First-principles data

Mn9CoAl10 in P4/m | r²SCAN | energy of formation: -0.32 eV/atom
Sc₂MnRh in Fm-3m | r²SCAN | energy of formation: -0.51 eV/atom
CoAl₃₂N₃₁ in P-43m | r²SCAN | energy of formation: -1.46 eV/atom
Ni37Os2O40 in P1 | r2SCAN+U | energy of formation: -1.16 eV/atom
SrNiPd₄Zn₄ in P4/m | r²SCAN | energy of formation: -0.38 eV/atom
Ag₁₅MgSiP₁₅N₃₂ in P1 | r2SCANh | energy of formation: -0.26 eV/atom
Mg6Nb21C26 in Fm-3m | LDA | energy of formation: -0.39 eV/atom
thallium pyrovanadate in P-3m1 | r²SCAN | energy of formation: -1.87 eV/atom